| Compound | Space group | Case | Theory | Remark | Result | observed |
|---|---|---|---|---|---|---|
| Hf$_2$Au$_3$ | P4/nmm, No. 129 | - | PBEsol | - | C$_{33}$ 277.8 GPa; C$_{44}$ 80.31 GPa; ν$_H$ 0.333 | - |
| Cs$_6$Sn$_2$Bi$_3$Sb$_3$ | P1, No. 1 | - | PBEsol | doubtful: it relaxed to a cell whose proportions differ from the given one's by over 8% | formation energy -0.37 eV/atom | - |
| ZnSe (zinc monoselenide) | R-3m, No. 166 | - | GLLB-SC | - | harmonic mean of the directional hole effective masses 0.466 mₑ | ZnSe (F-43m): hole mass 0.6 m_e (density-of-states) |
| Zr$_5$Te$_6$ | P-3m1, No. 164 | Mg$_{\mathrm{Zr}}$ (site 1 of 4), site fraction 1/15 | PBEsol | - | substitution energy 1.94 eV | - |